Computed values

[transition-state theory on RPBE with r²SCAN+rVV10's prefactor] In/Cu(100) (single adatom) (remark: the same calculation in r2SCAN+rVV10 missed its lab check on barriers; the prefactor is assumed, and may be tenfold off): exchange rate per path with a surface atom at 25 °C = 0.19 s⁻¹, exchange rate per path with a surface atom at 100 °C = 78 s⁻¹, exchange rate per path with a surface atom at 250 °C = 77000 s⁻¹, exchange rate per path with a surface atom at 400 °C = 3.5e+06 s⁻¹